DFT results

crystal  case  functional  remark  Zn 2p3/2 BE (vs. E_vac of the adsorbate-free surface, one-point calibration to experiment) [eV]
hydroxylated wurtzite ZnO(0001), with 5.6 bridging OH per nm²  surface Zn atom (bonded to 3 O, and to N of the adsorbate; 1.0 Å below the adsorbate-free surface's top heavy atom) beside intact adsorbed HfCp(NMe2)3, coverage 0.92 per nm²  r²SCAN ΔSCF on r²SCAN+rVV10 geometries  its lab check passed, but had no case like this; the slab has an unscreened polarization field; partly dissociated, with a bond stretched by over 18%; the slab's own field lowers the top's lines by roughly 0.2 eV against the substrate's; its calibration, in a metal, may not carry over; a bond of the surface opens; less sure, as electrons probably drifted into a level that the hole pulls down  1024.13